Compound	Symmetry	Method	Remark	Total magnetic moment per atom [μB per atom]
cubanite (CuFe₂S₃)	Pnma	BEEF-vdW	in its own antiferromagnetic order	0.00
monoclinic tungsten(IV) oxide	P2₁/c	PBEsol	-	0.00